{"compound": "bare monoclinic HfO2(001)", "system": "C atom (bonded to 3 H and N; one of 2 alike) of intact adsorbed SiMe3(NMe2), coverage 0.95 per nm²", "method": "HSE06 ΔSCF on r²SCAN+rVV10 geometries", "remark": "its lab check passed, but had no case like this; the surface is metastable, as it has a lower form; a bond of the surface opens", "core-level C 1s binding energy (from the vacuum level of the adsorbate-free surface, calibrated to one measured line) [eV]": 291.48}
{"compound": "polar orthorhombic (Pca21) HfO2 with Al on 6.25% of the cation sites, Gd on 6.25% of the cation sites and compensating vacancies on 3.12% of the O sites", "system": "stress-free, one quasi-random Hf28Al2Gd2O62 cell, uniform polarization reversal with the polar and spacer layers swapping roles", "method": "HSE06 on r²SCAN+rVV10 geometries", "remark": "not checked against measurements; the polar phase is strongly distorted", "switching barrier [meV per formula unit]": 34.4}
{"compound": "a-InGaZnO (In:Ga:Zn = 3:2:1)", "system": "O atom (bonded to 1 In and 2 Ga; 3.22 Å from the defect) at an O vacancy holding one H (charge +1; as H on metal; the missing O was bonded to 4 In; nearest metals In at 2.0 Å, In at 2.2 Å, In at 2.2 Å, In at 2.3 Å and Ga at 3.3 Å)", "method": "r2SCAN meta-GGA", "remark": "not checked against measurements; a learned potential made the glass; without the cell's charged background, about 0.2 eV higher per unit of positive charge; with the core hole its sign may differ", "initial-state O 1s binding-energy shift (relative to its element's mean in the defect-free film) [eV]": 0.59, "initial-state O 1s binding-energy shift (relative to the same atom without the defect) [eV]": 0.09}
{"compound": "ligand-exchange pathway from IrF₆ + GeH₄ to IrHF₅ + GeH₃F in the gas phase", "method": "r²SCAN-D4//ωB97X-D3(BJ)", "remark": "not checked against measurements; strong spin-orbit coupling is left out", "reaction enthalpy at 298 K [kJ/mol]": -46.7}
{"compound": "a-InGaZnO₄ (cooling rate 270 K/ps)", "system": "H atom (neighbours Ga at 1.66 Å (which has 2 O), In at 2.06 Å (4 O); nearest O at 2.54 and 2.75 Å) at an O vacancy holding one H (charge 0; as H on metal; the missing O was bonded to 1 In, 1 Ga and 1 Zn; nearest metals Ga at 1.3 Å, Zn at 2.2 Å, In at 2.3 Å, In at 3.1 Å and Ga at 3.5 Å)", "method": "HSE06 on r²SCAN geometries", "remark": "a learned potential made the glass; it may ionize in a larger cell; this form is never the stable one in HSE06", "net s spin on the atom (in its PAW sphere) [electrons]": 0.053}
{"compound": "monoclinic Ga₂O₃", "system": "pair made of a lithium dopant on a gallium site and a zinc dopant on a gallium site (LiGa–ZnGa), lowest formation energy configuration for each q", "method": "DD-r²SCAN", "remark": "not checked against measurements", "relaxation volume (charge -1, Fermi level at the valence band top) [Å³]": 6.9, "relaxation volume (charge -1, Fermi level at the conduction band bottom) [Å³]": -0.2, "slope of the formation energy with tensile biaxial strain in the (001) plane (charge -1, Fermi level at the valence band top) [meV/%]": -207, "slope of the formation energy with tensile strain under uniaxial stress along [100] (charge -1, Fermi level at the valence band top) [meV/%]": -126}
{"compound": "reaction NiCp(NO)* → Ni(Cp)* + NO* on Si-terminated NiSi2(111) precovered with 15.6 Ni per nm²", "system": "surface cell area 1.15 nm²", "method": "optB88-vdW//rev-vdW-DF2", "remark": "the same calculation in rev-vdW-DF2 missed its lab check on clean surfaces' barriers; it binds differently on the clean surface", "energy of the transition state less that on the clean surface, both relative to the gas [eV]": -0.41}
{"compound": "the gas-phase reaction CH3C(CH2)CH3 → CH3C(CH2)CH2 + H", "method": "a collision-limit estimate on CCSD(T)//PBE0-D3(BJ) with Lindemann falloff", "remark": "not checked against measurements", "log10 of an upper bound on the rate constant in s⁻¹ (300 °C, in 100 Pa of N2)": -16.8}
{"compound": "reaction H2O2* → 2 OH* on Rh(111) precovered with 1.3 hfac per nm²", "system": "1.57 nm² cell, hfac: hexafluoroacetylacetonate", "method": "harmonic transition-state theory on RPBE//rev-vdW-DF2", "remark": "an adsorbed state may be short-lived; the saddle is mainly another motion than the bond's breaking", "log10 of the forward rate constant in s⁻¹ (200 °C)": 10.8, "log10 of the forward rate constant in s⁻¹ (300 °C)": 11.0, "log10 of the forward rate constant in s⁻¹ (400 °C)": 11.2}
{"compound": "polar Pca2₁ ZrO₂ containing Sc on 12.5% of cation sites together with compensating O-site vacancies on 3.12% of O sites", "system": "(001) layer strained biaxially by +2%, random alloy modelled by a single Zr₂₈Sc₄O₆₂ SQS, no domain walls, long axis as 1 and polarization direction as 3, fluorite taken as the nonpolar reference", "method": "r²SCAN+rVV10", "remark": "the polar phase is strongly distorted", "clamped-ion piezoelectric constant e33 [C/m²]": 0.48, "internal-strain part of the piezoelectric constant e33 [C/m²]": -2.01, "clamped-ion elastic constant C33 [GPa]": 405}
{"compound": "P-4m2 phase of InAlP₂ with silicon substituted for 6.25% of its aluminum atoms (6.8×10²⁰ dopants per cm³)", "system": "periodically doped ordered alloy, neutral dopants in the -42m-symmetric configuration, cell held at the pristine r2SCAN size and shape", "method": "r2SCAN meta-GGA", "remark": "not checked against measurements", "mean nearest-neighbor distance of Si [Å]": 2.307, "displacement of Si from the lattice site [Å]": 0.00, "mean nearest-neighbor distance of the replaced atom in the undoped host [Å]": 2.389}
{"compound": "non-polar orthorhombic (Pbcn) Hf0.75Zr0.25O2 with Ga on 12.5% of the cation sites and compensating vacancies on 3.12% of the O sites", "system": "stress-free, one quasi-random Hf21Zr7Ga4O62 cell", "method": "HSE06 on r²SCAN+rVV10 geometries", "remark": "not checked against measurements", "calculated band gap (counting any defect levels) [eV]": 5.41}
{"compound": "reaction Zr(N(CH3)2)3(Cp)* + H* → Zr(N(CH3)2)2(Cp)* + HN(CH3)2* on Si-terminated ZrSi2(021) (axes c < a < b)", "method": "harmonic transition-state theory on rev-vdW-DF2", "remark": "this method missed its lab check on barriers; the saddle is only one stage's, and another may be higher; DFT didn't follow the whole path", "log10 of the forward rate constant in s⁻¹ (200 °C, per site at unit coverages)": -2.5, "log10 of the forward rate constant in s⁻¹ (300 °C, per site at unit coverages)": 0.0, "log10 of the forward rate constant in s⁻¹ (400 °C, per site at unit coverages)": 1.7, "log10 of the backward rate constant in s⁻¹ (300 °C, per site at unit coverages)": -7.0}
{"compound": "hydroxylated α-Al₂O₃(0001) (15.3 bridging OH/nm²)", "system": "band of the O-H stretch of weakly hydrogen-bonded OH bonded to two Al (mixed with the O-H stretch of hydrogen-bonded OH bonded to two Al; one mode per cell) at the reacting site after the step O-H* + SiH2Cl2 → O-SiH2Cl* + HCl, cell area 1.4 nm²", "method": "r²SCAN+rVV10", "remark": "such values missed their lab check in r2SCAN+rVV10; the product may have lower forms", "harmonic wavenumber [cm-1]": 3795, "harmonic wavenumber with D in place of H [cm-1]": 2763}
{"compound": "rutile GeO₂", "system": "argon interstitial (Arᵢ)", "method": "r²SCAN with HSE06 band edges", "remark": "the carriers may be the host's own; a lower state may be missing; the guest may have taken a host atom's site", "highest stable charge [e]": 2}
{"compound": "hydroxylated (101) surface of α-cristobalite SiO₂, 4.9 OH nm⁻², all single silanols", "system": "reaction O-Zr(MeCp)2(OMe)* + O3 → O-Zr(MeCp)(OMe)(MeCpO3)* (oxidant's insertion; following O-H* + Zr(MeCp)2Me(OMe) → O-Zr(MeCp)2(OMe)* + CH4; the grafted Zr is bonded to one O of the surface), 1.63 nm² surface cell", "method": "RPBE//r²SCAN+rVV10", "remark": "not checked against measurements; one determinant describes ozone poorly", "activation barrier (largest rise from a minimum to a saddle) [eV]": 0.24, "transition-state energy (relative to the separated reactants) [eV]": 0.04, "reverse barrier (largest rise from a minimum to a saddle) [eV]": 0.39, "overall barrier (largest rise from any state to a later one) [eV]": 0.24}
{"compound": "amorphous In-Ga-Zn oxide (In:Ga:Zn = 2:3:1)", "system": "O atom (bonded to 1 In, 1 Ga and 1 Zn; 2.01 Å from the defect) at an O vacancy (charge +2; the missing O was bonded to 3 In; nearest metals In at 2.2 Å, In at 2.4 Å, In at 2.7 Å, Ga at 2.8 Å and Zn at 3.3 Å)", "method": "HSE06 on r²SCAN geometries", "remark": "such values missed their lab check; a learned potential made the glass; the sign means little, as η is near 1", "quadrupole coupling C_Q of ¹⁷O [MHz]": 3.68}
{"compound": "Al", "space_group": "No. 225", "system": "pair made of a nitrogen interstitial and an aluminum vacancy (Nᵢ–V_{Al})", "method": "LAK + defect scattering theory", "residual resistivity in the dilute limit [μΩ cm per at.%]": 5.56}
{"compound": "the reaction CH3CH2I* → CH3CHI* + H* on Ir(111) precovered with 4.8 I per nm²", "system": "1.03 nm² cell", "method": "harmonic transition-state theory on rev-vdW-DF2", "remark": "this method missed its lab check on clean surfaces' barriers; an adsorbed state may be short-lived", "log10 of the backward rate constant in s⁻¹ (300 °C, per site at unit coverages)": 5.6}
{"compound": "cubic diamond (C)", "system": "substitutional zirconium dopant (ZrC), charge +1, spin 1/2, about Cs symmetry, nucleus: C with 4 C at 1.49 to 1.58 Å and 1 Zr at 2.54 Å, 1.49 Å from the atom with the most spin, mean of 2 alike", "method": "DD-PBE0 on HSE06 geometries", "isotropic ¹³C hyperfine coupling a [MHz]": -5.14, "axial ¹³C hyperfine coupling b (A∥ = a + 2b) [MHz]": 3.09, "net spin on the atom (in its Voronoi cell) [electrons]": 0.017}
{"compound": "NiSi", "space_group": "Pnma", "system": "randomly placed Cu atoms on Ni sites, 3.1 per 100 lattice sites, or 6% of the Ni sites, atoms at rest, averaged over directions", "method": "PBEsol + Kubo-Greenwood", "remark": "the extrapolation to zero broadening is over 20% unsure; may be somewhat high, as the method gives the perfect crystal a resistivity too", "residual resistivity [μΩ cm]": 5.6, "residual resistivity per defect concentration [μΩ cm per % of sites]": 1.8}
{"compound": "the reaction AlClI3* → AlClI2* + I* on Al-terminated D023-ZrAl3(110)", "method": "rev-vdW-DF2", "remark": "this method puts whole depositions too far uphill", "reaction energy (each species adsorbed separately) [eV]": -1.31}
{"compound": "clean Ta(110)", "system": "reaction ZnEt* → Zn* + Et* (further dissociation; following ZnEt2 → ZnEt* + Et*; the grafted Zn is bonded to three Ta of the surface), 1.23 nm² surface cell", "method": "RPBE//r²SCAN+rVV10", "remark": "not checked against measurements", "reaction energy [eV]": 0.34, "reaction energy (to the product, at the best site found) [eV]": -0.10}
{"compound": "a-Ga-Zn-O (cation ratio Ga:Zn = 2:1)", "system": "Ga atom (bonded to 4 O at 1.83 to 1.88 Å), pristine structure from quench run 7", "method": "r²SCAN with semicore states", "remark": "such values missed their lab check; a learned potential made the glass", "quadrupole coupling C_Q of ⁷¹Ga [MHz]": 13.0}